When cubic RhAsTe in P213, no. 198 is calculated with DFT-r2SCAN, the ρ is 8.49 g cm⁻³ and the E_coh per atom is 4.08 eV atom⁻¹. In the lab, RhAsTe (pyrite-type derivative) shows a density of 8.66 g/cm³ (298 K, X-ray density). We ran r²SCAN+rVV10 on trigonal WHg2P2S2 in P3m1, no. 156 and found that its ρ is 8.04 g cm⁻³, its decomposition energy ΔE_d (compound minus competing phases) is 30 meV per atom and its E_coh per atom is 3.67 eV atom⁻¹. When monoclinic NaCu(SO4)F in C2/c, no. 15 is calculated with DFT-r2SCAN, the ρ is 3.59 g cm⁻³, the decomposition energy ΔE_d (compound minus competing phases) is -8 meV per atom and the E_coh per atom is 4.21 eV atom⁻¹. When tetragonal Bi3O3SF in P4/nmm, no. 129 is calculated with r²SCAN+rVV10, the ρ is 9.26 g cm⁻³, the decomposition energy ΔE_d (compound minus competing phases) is 4 meV per atom and the E_coh per atom is 3.96 eV atom⁻¹. We ran r²SCAN+rVV10 on rhombohedral Ba3Cd2O3S2 in R3m, no. 160 and found that its ρ is 5.38 g cm⁻³, its decomposition energy ΔE_d (compound minus competing phases) is 24 meV per atom and its E_coh per atom is 4.48 eV atom⁻¹. We ran r²SCAN+rVV10 on TlF in Pbcm and found that its ρ is 9.07 g cm⁻³, its decomposition energy ΔE_d (compound minus competing phases) is -239 meV per atom and its E_coh per atom is 3.51 eV atom⁻¹. Experiment gives it a density of 8.36 g/cm³ (293 K) and a cohesive energy of 582 kJ/mol (heats of formation). We ran DFT-r2SCAN on monoclinic LiBe2AlF8 in C2/m, no. 12 and found that its ρ is 2.61 g cm⁻³, its decomposition energy ΔE_d (compound minus competing phases) is 52 meV per atom and its E_coh per atom is 5.18 eV atom⁻¹. When orthorhombic Cs3NaPb7O16 in Cmcm, no. 63 is calculated with r²SCAN+rVV10, the ρ is 6.44 g cm⁻³, the decomposition energy ΔE_d (compound minus competing phases) is 47 meV per atom and the E_coh per atom is 3.82 eV atom⁻¹. When orthorhombic YFeB4 in Pbam, no. 55 is calculated with DFT-r2SCAN, the ρ is 5.43 g cm⁻³, the decomposition energy ΔE_d (compound minus competing phases) is -22 meV per atom, the E_coh per atom is 6.17 eV atom⁻¹ and the density of states at the Fermi level is 0.21 per eV per atom. We ran r²SCAN+rVV10 on orthorhombic KBiTi2O6 in Amm2, no. 38 and found that its ρ is 6.01 g cm⁻³, its decomposition energy ΔE_d (compound minus competing phases) is -14 meV per atom and its E_coh per atom is 5.77 eV atom⁻¹. When K0.5Bi0.5TiO3 (alloy, tetragonal, P4mm) is measured, the density is 5.77 g/cm³ (ceramic, 298 K, X-ray density, powder XRD Rietveld). When tetragonal CeOs2Si2 in I4/mmm, no. 139 is calculated with DFT-PBE, the ρ is 11.12 g cm⁻³, the E_coh per atom is 6.76 eV atom⁻¹ and the density of states at the Fermi level is 1.06 per eV per atom. We ran r²SCAN+rVV10 on Pb5S2I6 in C2/m and found that its ρ is 6.65 g cm⁻³, its decomposition energy ΔE_d (compound minus competing phases) is -5 meV per atom and its E_coh per atom is 3.06 eV atom⁻¹. As measured, Pb5S2I6 (C2/m) has a density of 6.743 g/cm³ (monoclinic, calculated from X-ray cell). When cubic PrThSbTe in F-43m, no. 216 (spin-restricted) is calculated with r²SCAN+rVV10, the ρ is 8.96 g cm⁻³ and the density of states at the Fermi level is 0.983 per eV per atom. When LiTaN2 in P-3m1 is calculated with DFT-r2SCAN, the ρ is 7.86 g cm⁻³, the decomposition energy ΔE_d (compound minus competing phases) is 143 meV per atom and the E_coh per atom is 5.91 eV atom⁻¹. When orthorhombic Pb2MgF6 in Fmm2, no. 42 is calculated with DFT-r2SCAN, the ρ is 7.47 g cm⁻³, the decomposition energy ΔE_d (compound minus competing phases) is 5 meV per atom and the E_coh per atom is 4.39 eV atom⁻¹. We ran DFT-r2SCAN on Cs2PtI4 in P4/mmm and found that its ρ is 4.45 g cm⁻³, its decomposition energy ΔE_d (compound minus competing phases) is 26 meV per atom and its E_coh per atom is 2.83 eV atom⁻¹. When PbS in P63/m is calculated with DFT-PBE, the ρ is 5.16 g cm⁻³, the decomposition energy ΔE_d (compound minus competing phases) is 126 meV per atom and the E_coh per atom is 3.42 eV atom⁻¹. When PbS (NaCl type, Fm-3m) is measured, the cohesive energy is 135.9 kcal/mol. When PbS (galena, Fm-3m) is measured, the density is 7.6 g/cm³. We ran DFT-r2SCAN on orthorhombic Na2GeP2 in Ibam, no. 72 and found that its ρ is 2.60 g cm⁻³, its decomposition energy ΔE_d (compound minus competing phases) is 34 meV per atom and its E_coh per atom is 2.95 eV atom⁻¹. When monoclinic Fe4O5(OH)3 in Pm, no. 6 is calculated with r²SCAN+U, the ρ is 4.29 g cm⁻³, the decomposition energy ΔE_d (compound minus competing phases) is 59 meV per atom and the density of states at the Fermi level is 0.13 per eV per atom. We ran DFT-r2SCAN on orthorhombic Ti6CuAgN2 in Pmmn, no. 59 and found that its ρ is 5.92 g cm⁻³, its decomposition energy ΔE_d (compound minus competing phases) is 30 meV per atom, its E_coh per atom is 5.33 eV atom⁻¹ and its density of states at the Fermi level is 0.76 per eV per atom. When orthorhombic MnAsS in Pmn21, no. 31 is calculated with DFT-PBE, the ρ is 6.19 g cm⁻³, the decomposition energy ΔE_d (compound minus competing phases) is 14 meV per atom and the E_coh per atom is 3.71 eV atom⁻¹. We ran DFT-r2SCAN on hexagonal BaPdSb in P63/mmc, no. 194 and found that its ρ is 6.69 g cm⁻³, its E_coh per atom is 3.93 eV atom⁻¹ and its density of states at the Fermi level is 0.67 per eV per atom. When rhombohedral Gd2SiO in R-3m, no. 166 is calculated with DFT-r2SCAN, the ρ is 7.63 g cm⁻³, the decomposition energy ΔE_d (compound minus competing phases) is 314 meV per atom, the E_coh per atom is 5.58 eV atom⁻¹ and the density of states at the Fermi level is 0.49 per eV per atom. We ran r²SCAN+rVV10 on rhombohedral EuTeS3 in R3c, no. 161 and found that its ρ is 4.49 g cm⁻³, its decomposition energy ΔE_d (compound minus competing phases) is 102 meV per atom and its E_coh per atom is 3.77 eV atom⁻¹.